Relaxed structures from a DFT study of the etch step *OH + *OH → *O + H2O(g) (H2O forming from OH and a neighbouring OH; once the site has reacted with 2 HBr) on bare tetragonal SrTiO3(001), TiO2-ended

They can include metastable forms and reference structures, such as a clean host or a free molecule. Learned potentials proposed many of the starting structures, and made any amorphous part.

A slab (Br2O63Sr16Ti24), relaxed in r2SCAN+rVV10 with the first 40 atoms held:
105
Lattice="11.0046 0 0 0 11.0046 0 0 0 22.5" pbc="T T F"
O 1.368 1.44 6.019
O 4.113 1.425 6.011
O 6.871 1.44 6.019
O 9.615 1.425 6.011
O 1.376 4.192 6.007
O 4.133 4.176 6
O 6.878 4.192 6.007
O 9.636 4.176 6
O 1.368 6.943 6.019
O 4.113 6.928 6.011
O 6.871 6.943 6.019
O 9.615 6.928 6.011
O 1.376 9.694 6.007
O 4.133 9.679 6
O 6.878 9.694 6.007
O 9.636 9.679 6
Ti 2.747 2.672 6.094
Ti 8.249 2.672 6.094
Ti 5.495 5.42 6.092
Ti 10.997 5.42 6.092
Ti 2.747 8.175 6.094
Ti 8.249 8.175 6.094
Ti 5.495 10.922 6.092
Ti 10.997 10.922 6.092
Sr -0.001 2.709 7.84
Sr 5.502 2.709 7.84
Sr 2.739 5.46 7.839
Sr 8.241 5.46 7.839
Sr -0.001 8.211 7.84
Sr 5.502 8.211 7.84
Sr 2.739 10.963 7.839
Sr 8.241 10.963 7.839
O 5.492 0.015 7.94
O 10.994 0.015 7.94
O 2.755 2.787 7.94
O 8.258 2.787 7.94
O 5.492 5.518 7.94
O 10.994 5.518 7.94
O 2.755 8.29 7.94
O 8.258 8.29 7.94
O 9.733 1.511 9.842
O 1.458 1.294 9.894
O 6.984 1.307 9.894
O 4.241 1.485 9.876
Ti 8.26 2.663 9.913
O 1.271 4.07 9.902
O 4.044 4.259 9.893
O 9.524 4.258 9.918
Ti 5.484 5.43 9.889
Ti 10.968 5.442 9.882
O 1.471 6.819 9.872
O 6.979 6.807 9.86
O 4.227 7.012 9.863
O 9.728 7.008 9.871
Ti 2.755 8.17 9.887
Ti 8.236 8.195 9.88
O 6.787 9.558 9.898
O 4.021 9.751 9.899
O 9.528 9.756 9.911
Ti 10.984 10.949 9.912
Ti 5.456 10.95 9.887
Ti 2.736 2.687 9.963
O 6.794 4.058 9.981
O 1.266 9.574 9.984
O 2.774 2.754 11.804
O 5.488 5.602 11.841
O 10.999 5.564 11.835
O 8.259 8.224 11.843
O 5.511 10.995 11.833
Sr 2.745 0.028 11.925
O 10.871 0.134 11.907
O 8.395 2.629 11.908
Sr 5.395 2.717 11.927
Sr 0.053 2.759 11.89
Sr 2.696 5.407 11.912
Sr 8.222 5.508 11.897
O 2.796 8.209 11.852
Sr 10.97 8.195 11.902
Sr 5.491 8.255 11.907
Sr 8.188 10.94 11.888
Ti 5.393 0.002 13.69
O 1.36 1.394 13.677
O 4.161 1.356 13.704
O 6.931 1.393 13.727
Ti 8.079 2.826 13.729
O 1.396 4.131 13.691
O 9.659 4.114 13.704
O 4.171 4.169 13.687
O 6.886 4.15 13.717
Ti 5.392 5.497 13.673
Ti 10.904 5.486 13.685
Ti 2.754 8.144 13.676
Ti 8.154 8.241 13.697
O 1.415 9.637 13.727
O 9.676 9.657 13.727
Ti 0.084 10.828 13.736
O 1.425 6.897 13.776
O 4.163 6.905 13.835
O 6.922 6.881 13.783
O 9.679 6.871 13.796
O 4.158 9.634 13.759
O 6.927 9.622 13.752
Ti 2.604 2.739 13.976
Br 9.68 1.416 15.331
Br 2.773 2.747 16.38
